Simulation summary

HSE12s predicts that Mg5 Mn1 S6 [C2/m] has a theoretical E_g of 3.17 eV.
optB88-vdW gives La8 S1 Se1 Te4 W2 [C2/m] a density of states within about 0.4 eV of the Fermi energy of 0.779 states/eV per atom.
HLE17 gives Mg1 O6 Pb1 Ti1 Zn1 [R3] (lattice fixed to that of MgZnPbMnO6) an electron effective mass m* of 1.19 m_e.
DFT (r2SCAN) gives Au2 Pd6 Re1 [C2/m] (ε_biax = +1% in the (010) plane) a lattice parameter a of 8.923 angstrom, a unit-cell parameter b of 3.905 angstrom, a unit-cell edge length c of 8.429 angstrom, a theoretical density of 14.56 g cm⁻³, a mean nearest-neighbor separation of 2.736 angstrom and a minimum distance from Pd to its nearest neighbors of 2.720 angstrom.
DFT (PBEsol) gives violarite (FeNi2S4) an E_form of -0.50 eV/atom.
MS0 predicts that Se1 Te1 Ti1 [P21/m] (lattice fixed to that of HfSeTe) has a theoretical E_g of 0.00 eV.
r2SCAN-L predicts that AuCu2InSn4 [P-3m1] has a density of states within about 0.2 eV of the Fermi energy of 0.436 states/eV per atom.
DFT (PBEsol) gives low-temperature monoclinic barium bismuthate [P21/c] (shear strain of +1.2% between the [010] and [100] directions) (remark: doubtful: the gap is so narrow that the bands may be crossed or inverted) a theoretical E_g of 0.03 eV.